BiO3Sc in P4mm, No. 99, under 5 GPa pressure by r2SCAN meta-GGA -> H − H(R3c) 110.7 meV/atom
MgO3Pb in Pnma, No. 62, under 5 GPa pressure by DFT (PBEsol) -> H − H(R3c) 106.5 meV/atom